scission of surface-bound COOH into surface-bound CO and OH on Ru(0001) by harmonic transition-state theory on r2SCAN+rVV10//rev-vdW-DF2 (remark: the same calculation in rev-vdW-DF2 missed its lab check on barriers) → log10 of the forward rate constant in s⁻¹ (200 °C) 8.8, log10 of the forward rate constant in s⁻¹ (300 °C) 9.7, log10 of the forward rate constant in s⁻¹ (400 °C) 10.3, log10 of the backward rate constant in s⁻¹ (300 °C, per site at unit coverages) 0.4
Sb adatom on free-standing monolayer 2H-MoS2 by r2SCAN+rVV10 (remark: such values missed their lab check) → transition level above valence band (+1/0) 0.70 eV, transition level below conduction band (+1/0) 1.07 eV, transition level relative to the vacuum level (+1/0) -5.46 eV, transition level above valence band (0/-1) 1.95 eV, transition level below conduction band (0/-1) -0.18 eV, transition level relative to the vacuum level (0/-1) -4.21 eV
otherwise H-terminated Si(001)-(2×1) with rebonded SB steps, reaction SiHCl3(g) → SiHCl2* + Cl* (dissociative adsorption) at the two atoms of the upper terrace's last dimer (bare Si and bare Si), surface supercell of 4.73 nm² by RPBE//r2SCAN+rVV10 (remark: not checked against measurements; a bare dimer is flat rather than buckled in some state) → adsorption energy before reaction (negative if bound) 0.26 eV, reaction energy (from the separated reactants to the product) -1.68 eV
MoOCl3 adsorbed on the Si-terminated Mo3Si(110) surface by RPBE//rev-vdW-DF2 (remark: the same calculation in rev-vdW-DF2 missed its lab check on binding energies) → harmonic free energy of adsorption at 10 Pa (200 °C) 0.40 eV, harmonic free energy of adsorption at 10 Pa (300 °C) 0.72 eV, harmonic free energy of adsorption at 10 Pa (400 °C) 1.03 eV
h-BN on monolayer MoS2, N atom (bonded to 3 B at 1.44 Å; 5.1 Å into the h-BN from the interface) in a stack by HSE06 on HSE06+D3(BJ) geometries (remark: one small model of the interface) → intrinsic-atomic-orbital (IAO) charge of N (ground state) -0.46 e
gaseous CoI(CO), name: carbonyliodocobalt by B2GP-PLYP-D3(BJ)//ωB97X-D3(BJ) (remark: not checked against measurements; probably a little low, as the bonds to iodine come out too short) → vertical electron affinity 0.92 eV, anion vertical detachment energy 1.54 eV
Si–C bond cleavage by aqueous HF2⁻ in the low-k organosilicate cluster model Si(CH3)3-CH3, reactants plus 3 explicit H2O, etchant conc. 1 M, direct non-adduct route by r2SCAN-D4/SMD//B3LYP-D4 (remark: this method missed its lab check) → Gibbs energy of the reactant complex relative to the separated reactants (25 °C) 28.8 kJ/mol, Gibbs energy of the transition state relative to the separated reactants (Si-F forms, Si-C breaks and H transfer, 25 °C) 167.6 kJ/mol, Gibbs energy of the product complex relative to the separated reactants (25 °C) -70.0 kJ/mol
Mo(OH)Cl4* → MoCl4* + OH* on Si-terminated tetragonal MoSi2(112) by RPBE//rev-vdW-DF2 (remark: no saddle was found on the path; further bonds break past the saddle) → energy of the proposed path's top above the adsorbed reactant 0.00 eV